DFT results

AlCuPt in Imm2, No. 44 by LDA (VWN) -> density of states within about 0.2 eV of the Fermi energy 0.297 states/eV per atom, mean Fermi speed 9.103 10⁵ m/s
V2NbO6 in P-3m1, No. 164 by PBE+U (remark: doubtful: the average over energy may be far from the value at the Fermi level itself, and can even change the other way) -> density of states within about 0.2 eV of the Fermi energy 0.533 states/eV per atom
Pd2LaSb2 in P4/nmm, No. 129 by r2SCAN meta-GGA -> density of states within about 0.2 eV of the Fermi energy 0.348 states/eV per atom
Nb2TiHfSi4 in Pm, No. 6, biaxially strained by +0.75% in the (100) plane by r2SCAN meta-GGA -> density of states within about 0.2 eV of the Fermi energy 0.467 states/eV per atom, energy relative to the unstrained structure 1.722 meV/atom, mean biaxial stress (tension positive) 2.529 GPa